Computed values

Within ωB97M-V//ωB97X-D3(BJ), the ligand redistribution PtHCl(CO)$_2$(g) + SiH$_4$(g) → PtH$_2$(CO)$_2$(g) + SiH$_3$Cl(g) (remark: not checked against measurements) is found to have a TS enthalpy at 298 K relative to separated reactants (singlet pathway, step 2 of 2) of 67.2 kJ mol⁻¹.

Within HISS, a Zr self-interstitial in m-ZrO$_2$ (spin state with total moment 0 μB for defect charge +4 and 1 μB for defect charge +3) (remark: an unsure charge correction; such barriers missed their lab check, and real ones can be far lower) is found to have a Marcus activation energy for electron capture by the defect in charge state +4 of 0.81 eV.

An O atom (bonded to 1 W at 1.77 Å and 1 In at 2.19 Å with an angle of 147°; bonded to the added W; 0.6 Å into the bixbyite In2O3 from the interface) at W on In's site with added H (charge +3; spin moment 1 μB; at the interface) in a stack of Al$_2$O$_3$ (amorphous) on In$_2$O$_3$(001) (bixbyite) was studied in HSE06 (remark: one small model of the interface; includes a wider rearrangement of the stack), where its oxygen partial atomic charge (IAO scheme, ground state) equals -0.65 e.

Within LDA, rock salt ZnO with Mn on 16.7% of the cation sites (stress-free, one quasi-random Zn40Mn8O48 cell) (remark: not checked against measurements) is found to have a unit-cell edge length a of 4.237 Å.

An ordered monolayer of the phosphonic acid C8H19O3P (R-PO(OH)2 → RPO3H* + ½ H2, R = octyl) on clean Nb(110) (Γ = 3.72 molecules nm⁻², 2/cell) was studied in optB88-vdW on rev-vdW-DF2 geometries (remark: not checked against measurements; noisy by about 0.05 eV), where its WF of the uncoated surface equals 4.71 eV.

Within DD-PBE0 on HSE06 geometries, the Al–S complex (Al$_{\mathrm{Si}}$–S$_{\mathrm{O}}$) in alpha-quartz SiO$_2$ (P3$_2$21, trigonal) (charge +2, spin 1/2, about C1 symmetry, nucleus: Si with 3 O at 1.58 to 1.59 Å and 1 S at 2.35 Å, 2.35 Å from the atom with the most spin) (remark: the isotropic part lacks core polarization) is found to have an A$_{iso}$(²⁹Si) of 20.5 MHz and an anisotropic ²⁹Si hyperfine constant b (A∥ = a + 2b) of 0.84 MHz.

Within RPBE on r²SCAN geometries, a neutral Si vacancy in NbSi$_2$ (P6$_2$22, hexagonal) (remark: not checked against measurements) is found to have a defect formation energy with the Si chemical potential set to bulk Si of 2.29 eV.

F on C's site next to vanadium (V, which isn't a vacancy) on Si's site in 4H-SiC (P63mc) (4H polytype, charge +2, spin 1, on the hexagonal site of C and the quasi-cubic site of Si, about C1 symmetry, nucleus: Si with 4 C at 1.86 to 1.89 Å, 3.09 Å from the atom with the most spin) was studied in HSE06 (remark: the isotropic part lacks core polarization), where its ²⁹Si HFC A$_{xx}$ (principal value of smallest magnitude) equals -12.2 MHz, its intermediate-magnitude principal value of the ²⁹Si hyperfine tensor equals -12.4 MHz and its silicon-29 hyperfine interaction along the principal axis of strongest coupling equals -15.5 MHz.

An O atom (bonded to 3 Ga; 3.49 Å from the defect) at an O vacancy holding one H (charge +1; as H on metal; the missing O was bonded to 2 In and 2 Ga; nearest metals Ga at 1.9 Å, In at 2.1 Å, In at 2.3 Å, Ga at 2.5 Å and Ga at 3.7 Å) in amorphous In-Ga oxide (In:Ga = 1:2) was studied in HSE06 on r²SCAN geometries (remark: such values missed their lab check; a learned potential made the glass; the structure isn't a minimum in HSE06), where its ¹⁷O QCC (C_Q) equals 6.38 MHz.

Within HSE06-D3(BJ)//r²SCAN+rVV10 with a ωB97M-V cluster correction, the etch step (*Si)SiCl3 → *SiCl + SiCl2(g) (SiCl2 leaving; once the site has reacted with 2 HCl) on Si$_{0.5}$Ge$_{0.5}$(100)-(2×1):Cl (one Cl per dimer atom) (reacting Si with initial Si–Cl 2.04, 2.04, 2.04 Å and Si–Si 2.38 Å, 2.04 Å and 2.38 Å bonds cleaved, 1.22 nm² supercell) (remark: not checked against measurements; includes the strain of a crowded layer; may include the relief of strain in an etched pit; one random arrangement of the alloy) is found to have a ΔE (adsorbed products, before desorption) of 1.10 eV.

GaSb (F$\bar{4}$3m, cubic) (under [111] uniaxial compressive stress) was studied in r²SCAN, where its Ga-Sb bond length (most elongated or least shortened bond) under a compressive strain of 0% equals 2.657 Å, its Ga-Sb bond length (most elongated or least shortened bond) under a compressive strain of 0.8% equals 2.655 Å, its Ga-Sb bond length (most elongated or least shortened bond) under a compressive strain of 2% equals 2.652 Å, its Ga-Sb bond length (most elongated or least shortened bond) under a compressive strain of 4% equals 2.648 Å, its Ga-Sb bond length (most elongated or least shortened bond) under a compressive strain of 6% equals 2.646 Å and its Ga-Sb bond length (most elongated or least shortened bond) under a compressive strain of 8% equals 2.644 Å.

Within RPBE, theta-phase CuAl$_2$, (112)[1$\bar{1}$0] symmetric tilt GB, Ag on Al site (one solute per 0.83 nm² of boundary area) (remark: not checked against measurements; the fracture surfaces are metastable) is found to have a ΔW$_{sep}$ per solute atom (Rice-Wang), solute at the most stable site of either fracture surface, negative for embrittlement of -0.27 eV.

The Ge–O complex (Ge$_{\mathrm{Al}}$–O$_{\mathrm{N}}$) in AlN (charge +1, spin 1/2, about Cs symmetry, nucleus: N with 1 Ge at 1.90 Å and 3 Al at 1.90 to 1.93 Å, 1.9 Å from the atom with the most spin) was studied in HSE06 (remark: this charge is never the stable one), where its isotropic part of the nitrogen-14 hyperfine tensor equals 29.5 MHz, its ¹⁴N anisotropic hyperfine constant b (A∥ = a + 2b) equals 5.45 MHz, its C$_Q$(¹⁴N) equals 1.80 MHz, its asymmetry parameter of the electric-field-gradient (EFG) tensor equals 0.13, its atomic spin population (Voronoi partitioning) equals 0.107 electrons and its PAW-sphere s spin population of the atom equals 0.011 electrons.

Within HSE06 ΔSCF on r²SCAN+rVV10 geometries, a C atom (in C2H6N; bonded to 3 H and N; one of 2 alike) of the adsorbed product of the step ZrCp(NMe2)3 → Zr(C5H5)(NMe2)2* + NMe2* on bare, unpassivated ($\bar{1}$11) surface of the monoclinic polymorph of HfO$_2$ (at a coverage of 0.76/nm²) (remark: not checked against measurements; the product may have lower forms) is found to have a ΔE$_B$(C 1s) vs. gas-phase CpZr[N(CH3)2]3 (C bonded to 3 H and N) of -0.50 eV.

Pt on Si's site next to Te on Si's site in diamond cubic Si (Fd-3m) (charge +1, spin 1/2, about Cs symmetry, nucleus: Si with 4 Si at 2.34 to 2.36 Å, 5.92 Å from the atom with the most spin) was studied in r²SCAN on HSE06 geometries, where its atomic spin population (Voronoi partitioning) equals 0.016 electrons.

ZrI$_3$ on Al-terminated D0₂₃-ZrAl$_3$(110) was studied in detailed balance with unit sticking on RPBE//rev-vdW-DF2 (remark: the same calculation in rev-vdW-DF2 missed its lab check on binding energies), where its log10 k$_{des}$(200 °C) in s⁻¹ equals -4.9, its log10 k$_{des}$(300 °C) in s⁻¹ equals -1.0 and its log10 k$_{des}$(400 °C) in s⁻¹ equals 1.7.

Within DD-PBE0 on HSE06 geometries, Ta on the Hf site in HfZrO$_4$ (Pc, monoclinic) (polar orthorhombic phase, Hf and Zr in alternate (001) planes, charge 0, spin 1/2, about C1 symmetry, nucleus: O with 1 Hf at 2.12 Å, 2 Zr at 2.15 to 2.24 Å and 1 Ta at 2.23 Å, 2.23 Å from the atom with the most spin) is found to have a Fermi contact hyperfine coupling a$_{iso}$ of ¹⁷O of 0.21 MHz, a ¹⁷O dipolar hyperfine coupling T (A∥ = a$_{iso}$ + 2T) of -3.26 MHz, a ¹⁷O NQCC of 0.70 MHz and an atomic spin population (Voronoi partitioning) of 0.034 electrons.

Within ωB97M-V with measured sublimation enthalpies and rev-vdW-DF2's formation energy of the solid, the reaction Co(iPr-dad)2(g) + 2 SiCl4(g) + 2 H2(g) → CoSi2(s) + 6 C2H4(g) + 4 HCN(g) + 8 HCl(g) (iPr-dad: 1,4-diisopropyl-1,4-diazabutadiene) (remark: this method missed its lab check) is found to have a ΔH$_r$ at 298 K of 13.80 eV.

Within harmonic transition-state theory on rev-vdW-DF2, the reaction Al(CH$_3$)$_3$* + NiCl$_2$* → Al(CH$_3$)$_3$Cl* + NiCl* on the Al-terminated NiAl(100) surface (remark: this method missed its lab check on barriers; a bond is so stretched that an adsorbate may be little more than its pieces; only an estimate, as no saddle converged; further bonds break past the saddle) is found to have a log10(k$_{rev}$/s⁻¹) at 300 °C, per site at unit coverages of 12.3.

near-interfacial O_i defect in an a-HfO$_2$/a-InGaZn$_4$O$_7$ stack (distance to interface 2 = 0.1 Å, in a-HfO$_2$, CN(O) = 1 at q = +2, CN(Hf) = 2 and CN(In) = 1 at q = -2) was studied in HSE06 (remark: one site in one model; the defect moves or rebonds away from this site), where its total spin magnetic moment (q = -2) equals 0.00 Bohr magnetons, its shortest bond length of the O atom, to Hf, charge state -2 equals 2.016 Å and its intrinsic atomic orbital charge, O atom, q = -2 equals -0.79 e.

A Ga atom (bonded to 5 O; 3.24 Å from the defect) at an O vacancy with one H 3.9 Å away (charge +1; as H on metal; the missing O was bonded to 3 Ga; the metals nearest to the vacant site are Ga at 1.8 Å, Ga at 2.1 Å, Ga at 2.4 Å, Ga at 2.9 Å and Ga at 3.2 Å) in amorphous gallium-zinc oxide (5:1 Ga:Zn) was studied in r²SCAN (remark: such values missed their lab check; a learned potential made the glass), where its NQCC C_Q for Ga-71 equals -14.6 MHz and its EFG tensor asymmetry equals 0.40.

N atoms randomly occupying interstitial sites in CoSi (P2$_1$3, cubic) (6.2 for every 100 sites of the host lattice, starting from ferromagnetic order) was studied in r²SCAN on PBEsol geometries (remark: this functional tends to overestimate metals' moments), where its electronic density of states at the Fermi energy, N(E$_F$) equals 0.28 states/(eV atom).

Si diffusing by the vacancy mechanism in Ag (Fm$\bar{3}$m, cubic) (substituting for Ag, as a complex with a vacant Ag site) was studied in PBEsol on r²SCAN geometries (remark: the same calculation in r2SCAN missed its lab check on differences between solutes), where its intrinsic diffusion activation energy (equilibrium vacancies) equals 1.46 eV and its diffusion activation energy at constant vacancy concentration equals 0.47 eV.

the R3m phase of InGaZnO$_4$ with tin impurities occupying 4% of the zinc lattice sites (4.9×10²⁰ per cm³) (crystalline, separate Ga and Zn layers, periodic dopants (q = 0), undoped r2SCAN cell, w/o SOC) was studied in r²SCAN (remark: not checked against measurements), where its scattering potential of the dopant for conduction electrons (product of cell volume and r.m.s. matrix element, wave vector change 0.50 Å⁻¹, 0.80 eV from the band edge) equals 220 eV Å³.

B in an interstitial position in Hf (P6$_3$/mmc, hexagonal) (in 1 bar B$_2$H$_6$ + 1 bar H$_2$, provided no compound precipitates) was studied in RPBE on rescaled r²SCAN geometries (remark: the same calculation in r2SCAN missed its lab check on heats of solution; beyond the dilute limit, so only a formal value), where its log10 of the equilibrium concentration of dissolved B in atoms per host atom at 100 °C equals 13.6, its log10 of the equilibrium concentration of dissolved B in atoms per host atom at 400 °C equals 9.8 and its log10 of the equilibrium concentration of dissolved B in atoms per host atom at 800 °C equals 8.2.

A Ga atom (bonded to 4 O; 3.13 Å from the defect) at interstitial H (charge +1; as a hydroxyl; nearest metals Zn at 2.3 Å, Ga at 2.4 Å, Ga at 2.9 Å, Zn at 3.0 Å and Ga at 3.1 Å) in amorphous gallium-zinc oxide (2:1 Ga:Zn) was studied in HSE06 on r²SCAN geometries (remark: such values missed their lab check; a learned potential made the glass; includes a lasting rearrangement of the glass), where its NQCC C_Q for Ga-71 equals 21.9 MHz.

Within optB86b-vdW on r²SCAN geometries, Pd dissolved in RhSi (Pnma, orthorhombic) (rich limits from the elemental reference phases or the onset of spontaneous vacancy formation, neglecting secondary compound phases) (remark: the same calculation in r2SCAN missed its lab check) is found to have a Q (V_Si mechanism, equilibrium, Rh-rich, from the most stable site) of 2.60 eV and an activation energy for Si-vacancy-mediated diffusion at equilibrium under Si-rich conditions, referenced to the most stable site of 7.30 eV.

A Zn atom (bonded to 4 O; 3.62 Å from the defect) at an O vacancy (charge +2; the missing O was bonded to 1 In, 1 Ga and 1 Zn; nearest metals Ga at 2.2 Å, In at 2.5 Å, Zn at 2.6 Å, In at 3.1 Å and Ga at 3.5 Å) in In-Ga-Zn oxide (amorphous, 3:2:1 metal atomic ratio) was studied in LAK on r²SCAN geometries (remark: such values missed their lab check; a learned potential made the glass), where its QCC C_Q for Zn-67 equals 25.5 MHz.

Within PBE0-D3(BJ) on r²SCAN+rVV10 geometries, the reaction Si-N + HBr → Si-Br + H-N of one molecule with one Si-N bond in amorphous SiOCN with 11% H (modelled as Si40O40N18C10H14) (at one 1.69 Å bond picked for a low transition state, with the attacked Si bonded to 2 O and 2 N, and the leaving N to 1 H and 2 Si at angles of 117° and 135° to the bond) (remark: the glass is a bond-switching model; the attacked bond doesn't fully break) is found to have a calculated band gap E$_g$ of the simulation cell (Γ point, product) of 6.25 eV.

An In atom (bonded to 5 O; 3.34 Å from the defect) at an O vacancy holding two H (charge +2; as one H on metal and a hydroxyl; the missing O was bonded to 3 In; nearest metals In at 2.0 Å, In at 2.3 Å, In at 2.7 Å, Zn at 2.8 Å and In at 3.5 Å) in amorphous In-Zn oxide (In:Zn = 5:1) was studied in r²SCAN (remark: such values missed their lab check, which had only other elements; a learned potential made the glass), where its ¹¹⁵In NMR quadrupolar coupling parameter C_Q equals 211 MHz and its EFG tensor asymmetry equals 0.76.

The reaction N(g) → N(surface) on rearranged bare C54-TiSi$_2$(001) carrying 5.1 adsorbed N per nm² (cell area 1.57 nm²) was studied in RPBE//r²SCAN+rVV10 (remark: not checked against measurements; a rebuilt layer, which a real surface needn't reach), where its avg. reaction energy, zero to current coverage equals -6.05 eV.

a Ni(PF$_3$)$_4$/purge/SiH$_3$N(CH$_3$)$_2$/purge thermal ALD cycle for Ni$_2$Si on δ-Ni$_2$Si(100) (Ni-terminated, axes ordered b < a < c) (doses: 10 Pa for 2 s then 100 Pa for 10 s, with 5 s purges) was studied in a mean-field microkinetic model on r²SCAN+rVV10//rev-vdW-DF2 (worse than guessing on published processes) (remark: this model missed its lab check; growth from the precursor alone may be false; saturation is unsure, as dense layers rebuild the surface; unlimited, CVD-like growth from an endless supply of gas, off the film's composition, with solid C favoured; the precursor alone deposits more if its residues can form a compound; the cycles swing, perhaps falsely, and their mean is taken), where its net growth per cycle of nickel at a deposition temperature of 400 °C equals 1.5 atoms/nm² and its net growth per cycle of silicon at a deposition temperature of 400 °C equals 3.1 atoms/nm².